Simulation summary

Ni3 Si2 Ta4 (P-62m, No. 189)
functional: r2SCAN
magnetic moment per atom: 0.00 Bohr magnetons per atom

K1 La1 O2 (R-3m, No. 166), partner: Al(111)
functional: r2SCAN
r2SCAN work of adhesion to Al(111): 0.13 J/m^2
r2SCAN wetting ratio with Al(111): 0.07
interfacial energy with Al(111) (r2SCAN): 1.43 J/m^2

B18 Os1 Re5 Sc1 Ti14 (Pm, No. 6)
functional: r2SCAN
incompressibility: 253 GPa

cubic Ca (100) on top of tetragonal Cu2HgGeS4 (001)
functional: r2SCAN+rVV10
shortest nearest-neighbour distance across the interface: 2.71 Å
interface dipole Δ: -1.59 eV

cubic Ir (100) on top of tetragonal Sr3Ti2O7 (001)
functional: r2SCAN+rVV10
shortest nearest-neighbour distance across the interface: 2.19 Å
interface dipole Δ: 3.93 eV

cubic CoAl (100) on top of tetragonal Ta2Ni (211)
functional: r2SCAN+rVV10
interface separation energy: 6.73 J/m^2
shortest nearest-neighbour distance across the interface: 2.30 Å
ΔΦ (film relative to the substrate): 0.133 eV

P42/mnm MgF2(100) on Pm-3m CsHgF3(100)
functional: r2SCAN+rVV10
interface separation energy: 0.689 J/m^2
shortest nearest-neighbour distance across the interface: 2.03 Å
interface dipole Δ: 1.98 eV

cubic BN (110) with a trigonal SiO2 (10-10) overlayer
functional: r2SCAN+rVV10 with HSE06 band edges
valence band discontinuity ΔE_v (positive if higher in the film): -2.16 eV
conduction band discontinuity ΔE_c (positive if higher in the film): -0.0836 eV